Simulation summary

* ScInO3 (P63/mmc): DFT (PBE) volume 13.3 Å³ per atom